{"compound": "pyrite-type ZnSe2", "space_group": "Pa-3", "system": "(110) surface, 4.5 Å film", "method": "HSE06@PBE", "ionization energy [eV]": 5.95}
{"compound": "Pb₄SSe₂Te", "space_group": "Cm", "system": "nanosheet, 2 layers", "method": "HSE06@PBE", "remark": "doubtful", "ionization energy [eV]": 4.63}
{"compound": "(100)-oriented orthorhombic zinc germanium nitride surface", "space_group": "Pna2₁", "system": "10.9 Å film", "method": "HSE06@PBE", "ionization energy [eV]": 6.46}
{"compound": "CoIrCl6", "system": "sheet", "method": "DFT (PBE)", "ionization energy [eV]": 6.32}
{"compound": "ZnSiN2", "space_group": "R3m", "system": "(11-20) surface, 6.1 Å film", "method": "HSE06@PBE", "ionization energy [eV]": 6.57}
{"compound": "(010)-oriented SnGeO₄ surface", "space_group": "Pmn2₁", "system": "9.3 Å film", "method": "DFT (LDA)", "ionization energy [eV]": 8.35}
{"compound": "AlN (aluminum nitride)", "system": "(101̄0)-oriented surface, 10.7 Å film", "method": "PBE+D3(BJ)", "ionization energy [eV]": 5.60, "lab value": "AlN (P63mc): ionisation energy = 9.5 eV (air-exposed epitaxial film, unchanged after sputter and anneal, synchrotron ARUPS)"}
{"compound": "Sn₃GeSe₈", "space_group": "P2/m", "system": "nanosheet, 1 layer", "method": "revPBE+D3(BJ)", "ionization energy [eV]": 5.78}
{"compound": "WSSe", "system": "nanosheet", "method": "DFT (PBEsol)", "remark": "doubtful", "ionization energy [eV]": 5.11}
{"compound": "(0001)-oriented β-silicon nitride surface", "space_group": "P6₃/m", "system": "4.4 Å film", "method": "DFT (PBEsol)", "ionization energy [eV]": 5.89}
{"compound": "(110)-oriented tetragonal silver indium selenide surface", "system": "6.4 Å film", "method": "DFT (PBEsol)", "ionization energy [eV]": 5.63}
{"compound": "ZrPCl", "space_group": "P3m1", "system": "nanosheet, 1 layer", "method": "DFT (LDA)", "remark": "doubtful", "ionization energy [eV]": 5.89}
{"compound": "(010)-oriented Cd₃Zn₂S₅ surface", "space_group": "Cm", "system": "6.0 Å film", "method": "HSEsol", "ionization energy [eV]": 6.59}
{"compound": "MgO (magnesium oxide)", "system": "thin film exposing the (001) face, about 8 Å thick, with S for the outermost O", "method": "DFT (LDA)", "ionization energy [eV]": 4.67}
{"compound": "(001)-oriented rock-salt yttrium nitride surface", "system": "17.2 Å film", "method": "HSE06@PBE", "ionization energy [eV]": 3.95}
{"compound": "TiSnS₄", "space_group": "C2/m", "system": "nanosheet, 2 layers", "method": "r2SCAN+rVV10", "ionization energy [eV]": 6.67}
{"compound": "(110)-oriented HfNF surface", "space_group": "F4̄3m", "system": "12.7 Å film", "method": "DFT (PBEsol)", "ionization energy [eV]": 5.02}
{"compound": "2H-MoTe2", "space_group": "P63/mmc", "system": "sheet, 4 layers", "method": "optB88-vdW", "ionization energy [eV]": 4.98, "lab value": "MoTe2 (P63/mmc): ionisation energy = 4.9 eV ((0001) face, photoemission)"}
{"compound": "(112̄0)-oriented Cd₃SSe₂ surface", "space_group": "P3̄m1", "system": "3.9 Å film", "method": "RPBE", "ionization energy [eV]": 5.08}
{"compound": "NaBH₄ (sodium borohydride)", "space_group": "P4₂/nmc", "system": "(001)-oriented surface, 8.7 Å film", "method": "PBEsol+D3(BJ)", "ionization energy [eV]": 6.64}
{"compound": "MgFeClI₃", "system": "nanosheet", "method": "DFT (r2SCAN)", "remark": "doubtful", "ionization energy [eV]": 5.52}
{"compound": "Hf₂ZrS₆", "space_group": "C2/m", "system": "nanosheet, 2 layers", "method": "DFT (r2SCAN)", "ionization energy [eV]": 6.66}
{"compound": "alpha-Ga2O3", "space_group": "R-3c", "system": "(0001) surface, 4.5 Å film", "method": "DFT (PBEsol)", "ionization energy [eV]": 6.21}
{"compound": "(112̄0)-oriented Mg₂AsCl surface", "space_group": "R3m", "system": "6.5 Å film", "method": "DFT (PBEsol)", "ionization energy [eV]": 4.63}